Calculated properties

## CsAgPdCl<sub>6</sub> in P312
r²SCAN+rVV10 results
energy above hull: 93 meV/atom
cohesive energy: 2.82 eV/atom
density: 3.25 g/cm³